Within HSE06 with independent particles, Ba2SrTeO6 (R-3) (wavelength: 172) is found to have an absorption coefficient α at λ = 172 nm from the HSE06 band structure of 30.24 per μm, an ε_∞ (HSE06-IPA) of 3.41 and an Abbe number from the HSE06 band structure of 48.9.